1. SbSeCl in Cm: PET-OMAD-S+D3(BJ) (machine-learned potential) enthalpy of formation -0.5 eV per atom
2. PbGeBr4 in C2/m: rVV10 enthalpy of formation -1.0 eV per atom
3. Ca3Ag2In in P4/mmm: LDA enthalpy of formation -0.4 eV per atom
4. KCs$_{2}$HSe$_{2}$O$_{8}$ in C2/m: GGA-PBEsol enthalpy of formation -1.3 eV per atom
5. KLiInAs in R3m: GGA-PBEsol enthalpy of formation -0.4 eV per atom
6. CsNa2SbSe4 in I-42m: vdW-DF-cx enthalpy of formation -0.8 eV per atom
7. Ir$_{2}$RuGe in Fm-3m: TM (remark: doubtful) enthalpy of formation 0.3 eV per atom
8. MgGeSe$_{2}$ in P4/mmm: GGA-PBEsol enthalpy of formation -0.7 eV per atom
9. SiSe$_{3}$ in P2$_{1}$/m: MS2 (remark: doubtful: it includes the strain energy of another functional's geometry) enthalpy of formation -0.1 eV per atom
10. NiCo$_{2}$Fe in I-4m2: PET-OMat-S (machine-learned potential) enthalpy of formation 0.0 eV per atom
11. Pt$_{10}$TiHf in C2/m: BEEF-vdW (remark: doubtful: it includes the strain energy of another functional's geometry) enthalpy of formation -0.6 eV per atom
12. W$_{3}$MoS$_{7}$Se in P3m1: LDA (remark: doubtful: it includes the strain energy of another functional's geometry) enthalpy of formation -1.0 eV per atom
13. Zr$_{4}$C$_{2}$AsSe in P-6m2: GGA-PBEsol enthalpy of formation -1.2 eV per atom
14. In$_{3}$AsS$_{3}$ in Cm: LDA (remark: doubtful: it includes the strain energy of another functional's geometry) enthalpy of formation -0.5 eV per atom
15. Ni2AlB2 in Cmmm: r²SCAN (remark: doubtful: it includes the strain energy of another functional's geometry) enthalpy of formation -0.2 eV per atom
16. Pd2Al in I4/mcm: PBEsol+SOC (remark: doubtful: it includes the strain energy of another functional's geometry) enthalpy of formation -0.7 eV per atom